Computed values

When a sheet of PtSe2 (-2.4% uniaxial strain in its plane, at right angles to a shortest lattice vector) is calculated with GFN1-xTB (tight binding), the hole effective mass (harmonic mean over directions) is 1.534 mₑ, the energy difference ΔE with respect to the unstrained lattice is 3.329 meV per atom and the uniaxial membrane stress (negative in compression) is -1.107 N/m.

When marcasite-type FeP$_{2}$ in Pnnm, no. 58 (+3% isotropic strain within the (001) plane) is calculated with LDA (remark: doubtful: the gap is so narrow that the bands may be inverted), the hole effective mass (harmonic mean over directions) is 3.661 mₑ.

When rutile (TiO$_{2}$) is calculated with GGA-PBE, the hole effective mass (harmonic mean over directions) is 3.539 mₑ. Experiment gives TiO2 (anatase, I41/amd) a hole mass of 0.8 m_e.

We ran WC+SOC on AgLiCl$_{2}$ in P3m1, no. 156 (remark: doubtful) and found that its hole effective mass (harmonic mean over directions) is 3.312 mₑ.

When Hg2Zn6S7Se in P3m1 is calculated with mBJ, the hole effective mass (harmonic mean over directions) is 0.760 mₑ.

We ran r²SCAN on TiHfSrBaO$_{6}$ in P4/nmm, no. 129 (remark: doubtful) and found that its hole effective mass (harmonic mean over directions) is 1.300 mₑ.

We ran GGA-PBE on GaYN2 in Pmc21 and found that its hole effective mass (harmonic mean over directions) is 1.215 mₑ.

We ran r²SCAN on MgZnGe2O6 in C2/c (remark: doubtful) and found that its hole effective mass (harmonic mean over directions) is 2.377 mₑ.

We ran GGA-PBEsol on Sn$_{4}$S$_{5}$Se$_{3}$ in R3m, no. 160 (uniaxial [1$\bar{1}$00] strain of -0.75%) and found that its hole effective mass (harmonic mean over directions) is 0.666 mₑ, its energy difference ΔE with respect to the unstrained lattice is 0.311 meV per atom and its longitudinal stress in uniaxial tension (+) or compression (−) is -0.507 GPa.

When Cd₂Zn₂SeSTe₂ in P3m1, No. 156 is calculated with revPBE, the hole effective mass (harmonic mean over directions) is 0.254 mₑ.

We ran GGA-PBEsol on a sheet of In6Se5S (+2% uniaxial strain along a shortest lattice vector, other dimensions held) (remark: doubtful) and found that its hole effective mass (harmonic mean over directions) is 3.460 mₑ.

When Zn$_{3}$PbMgS$_{5}$ in R3m, no. 160 (at the lattice parameters of MgCdZn$_{3}$S$_{5}$) is calculated with LDA, the hole effective mass (harmonic mean over directions) is 1.019 mₑ.

We ran GGA-PBEsol on quartz (SiO$_{2}$) in P3$_{2}$21, no. 154 (+1% isotropic strain within the (0001) plane) (remark: doubtful) and found that its hole effective mass (harmonic mean over directions) is 3.302 mₑ.

We ran GGA-PBEsol on VAlO$_{4}$ in I$\bar{4}$m2, no. 119 (remark: doubtful) and found that its hole effective mass (harmonic mean over directions) is 1.899 mₑ.

We ran GGA-PBEsol on ZrGeO$_{4}$ in P2$_{1}$/m, no. 11 and found that its hole effective mass (harmonic mean over directions) is 2.224 mₑ.

We ran LDA on Ge4SSe2Te in Pm (+2% biaxial strain in the (001) plane) and found that its hole effective mass (harmonic mean over directions) is 0.836 mₑ.